Simulation summary

r2SCAN predicts that CsBrClF [P63mc] has an enthalpy of mixing ΔH_mix from the P63/mmc end members CsBrF2 and CsBrCl2 of -0.103 meV atom⁻¹.